Compound & Space group & Theory & Result \\
\hline
HoPdGa & Pnma & r2SCAN & occupation n_5d per Ho atom 2.0; normalized first moment of the occupied Ho 5d projected density of states about E$_F$ -2.57 eV; occupation n_4d per Pd atom 9.2; normalized first moment of the occupied Pd 4d projected density of states about E$_F$ -3.62 eV; occupation n_4s per Ga atom 1.2; normalized first moment of the occupied Ga 4s projected density of states about E$_F$ -6.67 eV \\
TaPt$_3$ & Pmmn & r2SCAN & ΔE$_f$ -0.77 eV atom⁻¹ \\